- AlN in the flat-layer P6_3/mmc-type hexagonal structure (planarity imposed), with Mg on 8.33% and Si on 8.33% of cation sites, εxx = εyy = +2% referred to the wurtzite phase's (0001) plane, one SQS realization, Al₄₀Mg₄Si₄N₄₈: r2SCAN+rVV10 mean qB(Al) 2.53 e, mean qB(Mg) 1.70 e, mean qB(Si) 3.18 e, mean qB(N) -2.51 e
- AlN in the flat-layer P6_3/mmc-type hexagonal structure (planarity imposed), with Ga on 16.7% and Y on 16.7% of cation sites, 0 GPa, Al₃₂Ga₈Y₈N₄₈ quasirandom supercell, single configuration: r2SCAN+rVV10 mean qB(Al) 2.51 e, mean qB(Ga) 1.66 e, mean qB(Y) 1.96 e, mean qB(N) -2.27 e
- polar orthorhombic (Pca21) Hf0.5Zr0.5O2 with Al on 6.25% of the cation sites and compensating vacancies on 1.56% of the O sites, clamped to the polar phase's (001) plane at +1% biaxial strain, in its own lowest orientation, one quasi-random Hf15Zr15Al2O63 cell: r2SCAN+rVV10 mean qB(Al) 2.59 e, mean qB(Hf) 2.73 e, mean qB(Zr) 2.69 e, mean qB(O) -1.37 e
- zinc blende AlN with Be on 25% of the cation sites and Si on 25% of the cation sites, stress-free, one quasi-random Al24Be12Si12N48 cell: r2SCAN+rVV10 mean qB(Al) 2.50 e, mean qB(Si) 3.15 e, mean qB(Be) 1.73 e, mean qB(N) -2.47 e
- rock salt AlN with Be on 4.17% of the cation sites and Ge on 4.17% of the cation sites, stress-free, one quasi-random Al44Be2Ge2N48 cell: r2SCAN+rVV10 mean qB(Al) 2.54 e, mean qB(Ge) 2.21 e, mean qB(Be) 1.75 e, mean qB(N) -2.50 e
- layered hexagonal (held flat) AlN with Li on 16.7% of the cation sites and P on 16.7% of the cation sites, stress-free, one quasi-random Al32Li8P8N48 cell: r2SCAN+rVV10 mean qB(Al) 2.52 e, mean qB(Li) 0.87 e, mean qB(P) 3.36 e, mean qB(N) -2.38 e
- rs-AlN with 8.33 cation% B and 8.33 cation% Gd, 0 GPa, Al₄₀B₄Gd₄N₄₈ quasirandom supercell, single configuration: r2SCAN+rVV10 mean qB(Al) 2.52 e, mean qB(Gd) 1.90 e, mean qB(B) 2.25 e, mean qB(N) -2.45 e
- wurtzite Al0.67Sc0.33N with Y on 16.7% of the cation sites, (0001) film at -1% biaxial strain, one quasi-random Al24Sc16Y8N48 cell: r2SCAN+rVV10 mean qB(Al) 2.48 e
- AlN in the flat-layer P6_3/mmc-type hexagonal structure (planarity imposed), with Zn on 8.33% and Hf on 8.33% of cation sites, εxx = εyy = +2% referred to the wurtzite phase's (0001) plane, one SQS realization, Al₄₀Zn₄Hf₄N₄₈: r2SCAN+rVV10 mean qB(Al) 2.52 e, mean qB(Zn) 1.13 e, mean qB(Hf) 2.34 e, mean qB(N) -2.39 e
- AlN in the flat-layer P6_3/mmc-type hexagonal structure (planarity imposed), with Be on 12.5% and Ti on 12.5% of cation sites, 0 GPa, Al₃₆Be₆Ti₆N₄₈ quasirandom supercell, single configuration: r2SCAN+rVV10 mean qB(Al) 2.52 e, mean qB(Ti) 2.06 e, mean qB(Be) 1.75 e, mean qB(N) -2.37 e
- rs-AlN with 4.17 cation% Sr and 4.17 cation% Zr, 0 GPa, Al₄₄Sr₂Zr₂N₄₈ quasirandom supercell, single configuration: r2SCAN+rVV10 mean qB(Al) 2.53 e, mean qB(Zr) 2.38 e, mean qB(Sr) 1.35 e, mean qB(N) -2.48 e
- Pca2₁ HfO₂ with Al on 6.25% and Mo on 3.12% of the cation sites, 0 GPa, Hf₂₉Al₂MoO₆₄ quasirandom supercell, single configuration: r2SCAN+rVV10 mean qB(Al) 2.60 e, mean qB(Hf) 2.73 e, mean qB(Mo) 2.86 e, mean qB(O) -1.36 e